DFT (r2SCAN) run on Zr3Ni2In3 [P-62m] finished: interband ε2 at 0.5 eV = 48, interband ε2 at 0.75 eV = 20, interband ε2 at 1 eV = 27, interband ε2 at 1.25 eV = 39, interband ε2 at 1.5 eV = 37, interband ε2 at 2 eV = 22
r2SCAN+rVV10 run on C15H15N3O2S [P-1, #2] finished: E_f = -0.10 eV atom⁻¹
DFT (r2SCAN) run on CaPdGaGe2 [I4mm, #107] finished: electric field gradient Vzz at Ge = 9.17 ×10²¹ V/m², electric field gradient asymmetry η at the germanium nucleus = 0.90, Ge NQCC (absolute value) = 43.4 MHz, frequency of the uppermost Ge NQR line = 6.74 MHz
DFT (r2SCAN) run on YRhGaAl4 [P4/mmm, #123] finished: σ_abs/V for a small spherical nanoparticle in water at λ = 400–700 nm = 13 μm²/μm³, σ_abs/V for a small spherical nanoparticle in water at λ = 700–1350 nm = 6.2 μm²/μm³
DFT (r2SCAN) run on ZrNb2W [P4/mmm] finished: mean Bader charge on zirconium atoms = 0.69 e, mean Bader charge on niobium atoms = 0.06 e, mean Bader charge on tungsten atoms = -0.82 e
r2SCAN+rVV10 shifted to the HSE06 gap run on Tb6IrI10 [P-1, #2] finished: refractive index for 589 nm light polarised at an angle of 6° to the a-axis = 2.18, refractive index n at 16° from [010] (λ = 589 nm) = 2.53, refractive index at 589 nm nearly normal to the ab plane = 2.70
DFT (r2SCAN) run on Ba2AuGa4Ge3 [P-4m2, #115] finished: ħω_p = 3.71 eV, root mean square (RMS) electron velocity on the Fermi surface = 5.55 ×10⁵ m/s, electrical resistivity times electron MFP = 23.6 ×10⁻¹⁶ Ω m², lowest plasma frequency ωp = 1.45 eV, ωp,max = 4.43 eV, ρλ along the most favorable axis = 17.3 ×10⁻¹⁶ Ω m²
DFT (r2SCAN) run on CsHgFe2Cl8 [C2, #5] finished: average iron spin moment with its induced spin polarisation included = 4.49 Bohr magnetons
DFT (r2SCAN) run on Zr2Si [I4/mcm] (remark: metallic, and in good metals electrons carry most of the heat) finished: electronic contribution to the thermal conductivity at 300 K (Wiedemann–Franz law) = 36 W/m·K, bulk-to-shear modulus ratio = 1.38, longitudinal elastic wave velocity (vl) = 6.56 km/s, transverse elastic wave velocity vt = 3.98 km/s, average speed of sound = 4.40 km/s, ΘD = 487 K, glass limit of κ_lat = 1.1 W/m·K
r2SCAN+rVV10 run on C17H14ClNO2 [P-1, #2] finished: E_f = -0.07 eV atom⁻¹
DFT (r2SCAN) run on ScFe4In [F-43m, #216] finished: interband ε2 at 0.5 eV = 139, interband ε2 at 0.75 eV = 77, interband ε2 at 1 eV = 34, interband ε2 at 1.25 eV = 20, interband ε2 at 1.5 eV = 23, interband ε2 at 2 eV = 17
DFT (r2SCAN) run on Ca6Ni2Sn [Immm, #71] finished: σ_abs/V for a small spherical nanoparticle in water at λ = 400–700 nm = 23 μm²/μm³, σ_abs/V for a small spherical nanoparticle in water at λ = 700–1350 nm = 7.7 μm²/μm³